DFT results

1. GaI2 in C2/m, No. 12: r2SCAN r2SCAN gap without SOC 1.85 eV
2. Ag2Au2Bi in C2/m: r2SCAN reflectance (λ = 450 nm) 62 %, reflectance (λ = 550 nm) 68 %, reflectance (λ = 633 nm) 69 %, reflectance (λ = 650 nm) 69 %
3. MoCo10B3 in Fm-3m, No. 225: r2SCAN mean Bader effective charge Q_B of Mo 0.80 e, mean Bader effective charge Q_B of Co 0.06 e, mean Bader effective charge Q_B of B -0.46 e
4. Ba2HgSn in Fm-3m: r2SCAN minimum barium–mercury bond distance d_min 3.66 angstrom, minimum barium–tin bond distance d_min 3.66 angstrom
5. K5Li2PrF10 in Pnma: r²SCAN shifted to the HSE06 gap (remark: 4f levels left out) photon energy hν at the 1 per micron onset of direct absorption 8.94 eV, calculated absorption onset energy minus bandgap 0.13 eV, photon energy hν at the 10 per micron onset of direct absorption 9.67 eV, direct contribution to the absorption coefficient at 589 nm 0.00 per μm, η_max of an ideal 0.5 μm thick solar cell (direct transitions only) 0.0 %
6. Ag4Se2S in C2/m, No. 12: r2SCAN unscreened Drude plasma frequency ħω_p 1.54 eV, minimum Drude plasma frequency over polarization directions 0.89 eV, lowest plasmon frequency 12.36 eV, solar absorptance at zero transmittance 68 %, light transmittance τ_v of a 10 nm layer 44 %, spectral extent of optical hyperbolicity 0.00 eV
7. Mg5Zn24 in I-43m: r2SCAN average Bader volume per Mg atom 6.1 Å3, average Bader volume per Zn atom 17.1 Å3
8. La2In in Cmcm, No. 63: r2SCAN n(In 5p) per atom summed over filled states 2.0, E_F-referenced center of mass of the occupied In 5p partial DOS -1.37 eV